Computed values

Q: What does HSE06 hybrid DFT give for v_C-Ge_Si in 4H-SiC in P63mc, No. 186 (energetically preferred configuration in each charge state) (remark: it may have changed its form; not checked against measurements)?
A: The Fermi level above E_V at which the stable charge state changes between +2 and +1, with -2% biaxial strain in the (001) plane is 1.444 eV.

Q: What does r2SCAN ΔSCF on r2SCAN+rVV10 geometries give for a surface Hf atom (bonded to 7 O and F; 5.5 Å below the adsorbate-free surface's top heavy atom) beside intact adsorbed AlEt3 on fluorinated monoclinic HfO2(-111), with 18.3 F per nm² (coverage 0.76 per nm²) (remark: its lab check passed, but had no case like this; the surface is metastable, as it has a lower form; partly dissociated, with a bond stretched by over 18%; a bond of the surface opens; less sure for a transition metal in a compound)?
A: The ΔE_B(Hf 4f7/2) relative to the substrate line is 0.06 eV, the initial-state component of the Hf 4f7/2 binding energy shift with respect to the substrate line is 0.10 eV and the final-state relaxation term in BE(Hf 4f7/2) − BE(substrate Hf 4f7/2) is -0.04 eV.

Task: estimate the r2SCAN meta-GGA result for an In atom (bonded to 6 O; 3.62 Å from the defect) at interstitial H (charge +1; as a hydroxyl; nearest metals In at 2.6 Å, In at 2.6 Å, In at 2.6 Å, In at 2.7 Å and In at 2.8 Å) in amorphous In2O3 (remark: such values missed their lab check, which had only other elements; a learned potential made the glass).
Answer: ¹¹⁵In NMR quadrupolar coupling parameter C_Q 170 MHz and asymmetry parameter η of the electric field gradient tensor 0.52

Q: What does HSE06 hybrid DFT give for Si_i-Bi_Si in diamond cubic Si (charge 0, spin 1/2, about Cs symmetry, nucleus: Bi with 5 Si at 2.53 to 3.06 Å, part of the defect and with the most spin) (remark: the isotropic part lacks core polarization)?
A: The smallest-magnitude principal value of the ²⁰⁹Bi hyperfine tensor is 136 MHz, the intermediate-magnitude principal value of the ²⁰⁹Bi hyperfine tensor is -1210 MHz and the largest-magnitude principal value of the ²⁰⁹Bi hyperfine tensor is -1220 MHz.

Q: What does r2SCAN with half a core hole give for an O atom (of a hydroxyl; neighbours In at 2.23 Å (which has 6 O), In at 2.26 Å (5 O); H at 0.971 Å; 0.97 Å from the defect) at interstitial H (charge +1; as a hydroxyl; nearest metals In at 2.6 Å, In at 2.6 Å, In at 2.8 Å, Ga at 2.8 Å and Ga at 3.0 Å) in amorphous In-Ga oxide (In:Ga = 2:1) (1 eV broadening, energy scale calibrated to ZnO's measured peak) (remark: not checked against measurements; a learned potential made the glass)?
A: The O K-edge absorption intensity at the top of peak 1 of 3 (as a cross section) is 0.64 Mb, the O K-edge absorption cross section at the 2nd of 3 peaks is 1.50 Mb and the maximum cross-section of the 3rd of 3 peaks in the O K-edge absorption spectrum is 0.41 Mb.

Q: What does r2SCAN meta-GGA give for an O atom (bonded to 2 In and 1 Ga; 3.67 Å from the defect) at interstitial H (charge -1; as a hydroxyl; nearest metals Ga at 2.4 Å, In at 2.7 Å, In at 2.8 Å, Ga at 3.0 Å and Ga at 3.1 Å) in amorphous InGaO_x (In/Ga = 1/1) (remark: such values missed their lab check; a learned potential made the glass; it may ionize in a larger cell; metals trap two of the electrons, and in HSE06 such forms are almost never as stable as charge +1)?
A: The C_Q(¹⁷O) is 4.14 MHz and the asymmetry parameter η of the electric field gradient tensor is 0.64.

Task: estimate the HSE06 on r2SCAN geometries result for an In atom (bonded to 6 O; 3.28 Å from the defect) at an O vacancy holding two H (charge +2; as one H on metal and a hydroxyl; the missing O was bonded to 4 In; nearest metals In at 1.9 Å, In at 2.4 Å, In at 2.5 Å, In at 2.9 Å and Zn at 3.5 Å) in amorphous InZnO_x (In/Zn = 2/1) (remark: such values missed their lab check, which had only other elements; a learned potential made the glass).
Answer: ¹¹⁵In NMR quadrupolar coupling parameter C_Q -355 MHz

Q: What does r2SCAN-D4/SMD//B3LYP-D4 give for the aqueous cleavage of the Si-H bond of SiF3-H by HF with H3O⁺ (associative reaction path, 1 M etchant as a preformed complex, 3 added explicit waters) (remark: this method missed its lab check)?
A: The relative Gibbs energy of the pre-reactive complex (25 °C, separated reactants as zero) is 26.7 kJ/mol, the Gibbs energy of the first transition state relative to the separated reactants (Si-F forms, Si-O forms and H transfer, 25 °C) is 63.3 kJ/mol, the G(adduct intermediate) − G(separated reactants) at 25 °C is 51.8 kJ/mol, the Gibbs free energy ΔG at 25 °C of the second transition state, in which the Si–H bond breaks and hydrogen is transferred, referenced to infinitely separated reactants is 60.8 kJ/mol and the Gibbs free energy of the product complex relative to the separated reactants at 25 °C is -56.0 kJ/mol.

Q: What does transition-state theory on r2SCAN+rVV10 with PBEsol's prefactor give for an Al adatom on Ir(110) (remark: this method missed its lab check on barriers; the program warned about an electronic state; the slab's magnetism may be an artefact; the prefactor is assumed, and may be tenfold off)?
A: The k_ex per path, adatom ↔ surface atom (T = 25 °C) is 0.00024 s⁻¹, the k_ex per path, adatom ↔ surface atom (T = 100 °C) is 0.41 s⁻¹, the k_ex per path, adatom ↔ surface atom (T = 250 °C) is 2000 s⁻¹ and the k_ex per path, adatom ↔ surface atom (T = 400 °C) is 210000 s⁻¹.

Q: What does DD-r2SCAN give for v_S-Al_Zn in cubic ZnS (energetically preferred configuration in each charge state) (remark: the pair may not be bound; not checked against measurements)?
A: The relaxation volume in charge state +1 with the Fermi level at the valence band maximum is -6.7 Å³, the relaxation volume in charge state +1 with the Fermi level at the conduction band minimum is 3.1 Å³, the minimum dE_f/dε over defect orientations for biaxial tensile strain in the (001) plane, q = +1, E_F at the VBM is 4 meV/%, the upper bound over defect orientations of the formation energy change per unit tensile biaxial strain in the (001) plane, charge +1, Fermi level at VBM is 72 meV/%, the rate of change of the formation energy with uniaxial-stress tensile strain along [110], q = +1, Fermi energy at the valence band edge, lowest value over orientations is -4 meV/% and the maximum strain derivative of the defect formation energy over orientations, uniaxial tension along [110], charge state +1, Fermi level at the VBM is 72 meV/%.

Task: estimate the PBE0-D3(BJ)/SMD//B3LYP-D4 result for Sn-O bond breaking by HF2⁻(aq) in SnO2 modeled as a Sn(OH)3-OSn(OH)3 cluster (4 extra explicit H2O, [etchant] = 1 M, incoming ligand coordinates to the metal first) (remark: this method missed its lab check; the metal has fewer neighbors than in many solids, so may react far more easily than its film; the metal may hold too few waters; ωB97M-V's barriers on metals are below measured ones; forms with a further bridge, which can be much lower, were left out).
Answer: Gibbs free energy barrier at 25 °C (largest rise from the reactants or any preceding minimum) 49.5 kJ/mol and log10(k_Eyring/s⁻¹) per bond at 25 °C with 1 mol/L etchant 4.1

Task: estimate the ωB97M-V//r2SCAN+rVV10 result for the ligand transfer F* + Hacac → acac* + HF, which hands acac to the added Ga atom (originally bonded to 6 F) on GaF3(01-12) + 1 GaF3 unit (cell area 2.01 nm²) (remark: not checked against measurements).
Answer: initial-state adsorption energy E_ads (negative values indicate binding) -2.20 eV, energy change from the separated reactants to the products as adsorbed, desorption not included -0.97 eV and energy change of reaction at infinite separation of reactants and products, using the lowest-energy form of the surface found -0.98 eV

Q: What does HSE06 hybrid DFT give for a Pd_Mg center in B1 MgO (charge 0, spin 1, about Oh symmetry, nucleus: Pd with 6 O at 2.20 Å, part of the defect and with the most spin) (remark: transition-metal guests' couplings missed their lab check; the orbital term is left out, and may be large)?
A: The axial term (A∥ − a)/2 of the hyperfine interaction with the palladium-105 nucleus is 0.00 MHz.

Q: What does transition-state theory on rev-vdW-DF2//r2SCAN+rVV10 give for the etch step (*NH)2(*O)Si(OH) + HF(g) + H2O(g) → (*NH)(*O)SiF(OH) + *NH2 + H2O(g) (HF breaking the Si-N back bond, with H2O as the proton's relay) on Si2N2O (amorphous, surface groups per nm²: 1.7 NH2, 3.4 OH, 3.4 NH) (at the silicon atom that originally has 1.62 and 1.66 Å Si-O bonds and 1.70 and 1.73 Å Si-N bonds, losing the 1.73 Å bond, 1.18 nm² per cell) (remark: r2SCAN+rVV10 missed its lab check on barriers; a higher saddle may lie on the way; its edge-sharing tetrahedra may be unusually reactive; one patch of a glass that a learned potential made; one site of one small amorphous model; the surface is metastable, as it has a lower form)?
A: The common logarithm of the rate coefficient in s⁻¹ for crossing the barrier from the adsorbed state at 25 °C is -10.3, the common logarithm of the rate coefficient in s⁻¹ for crossing the barrier from the adsorbed state at 250 °C is -1.3 and the common logarithm of the rate coefficient in s⁻¹ for crossing the barrier from the adsorbed state at 600 °C is 3.3.

Q: What does RPBE//rev-vdW-DF2 give for CH3O overlayer on Rh(100) (A = 1.16 nm²)?
A: The E_f/adsorbate (mean) at 8.6 per nm², gas references CH4, H2O and H2 is 1.92 eV and the E_f/adsorbate (mean) at 10.3 per nm², gas references CH4, H2O and H2 is 2.25 eV.

Q: What does r2SCAN meta-GGA give for a Ga atom (bonded to 4 O; 3.84 Å from the defect) at interstitial H (charge +1; as a hydroxyl; nearest metals Zn at 2.4 Å, Ga at 2.5 Å, In at 2.7 Å, Zn at 2.8 Å and Zn at 2.9 Å) in amorphous In-Ga-Zn oxide (In:Ga:Zn = 1:2:1) (remark: not checked against measurements; a learned potential made the glass; without the cell's charged background, about 0.2 eV higher per unit of positive charge; with the core hole its sign may differ)?
A: The initial-state gallium 1s core-electron binding energy minus its mean value in the film without defects is 0.71 eV and the defect-induced initial-state shift in the Ga 1s binding energy of the same atom is 0.20 eV.